Calculated properties

Q: What does DFT-PBEsol give for Sn₂CdSeTe₂ (P3m1) (remark: doubtful)?
A: The near-Fermi-level density of states (DOS, window half-width ≈ 0.2 eV) is 0.079 states/eV per atom.

Q: What does DFT-PBE give for KInSTe (Pmm2)?
A: The near-Fermi-level density of states (DOS, window half-width ≈ 0.2 eV) is 0.052 states/eV per atom.

Q: What does r²SCAN+rVV10 give for W4BS (I-4m2)?
A: The near-Fermi-level density of states (DOS, window half-width ≈ 0.2 eV) is 0.594 states/eV per atom.

Q: What does DFT-PBE give for Ti3NbN4 (I4/mmm) (+1% biaxial strain in the (110) plane, other dimensions held)?
A: The near-Fermi-level density of states (DOS, window half-width ≈ 0.2 eV) is 0.460 states/eV per atom, the energy difference ΔE with respect to the unstrained lattice is 3.535 meV/atom and the ⟨σ_∥⟩ (tension positive) is 6.523 GPa.